GGA-PBE run on TaNbC2 in P-6m2, (11-20) surface, 9.3 Å film finished: specific surface energy = 3.36 J/m^2
MACE-MPA-0 (machine-learned potential) run on silver(I,III) oxide(001) slab in I41/a, tetragonal, film 6.9 angstroms in thickness finished: specific surface energy = 0.68 J/m^2